compound, symmetry, system, theory, result
tetragonal Y3RuAu2(101) slab, No. 123, 9.9 Å film, GGA-PBEsol, specific surface energy 1.49 J m-2
hexagonal ordered CaMg1.5Zn0.5, No. 194, -, MACE-MPA-0 (machine-learned potential), formation energy -0.15 eV per atom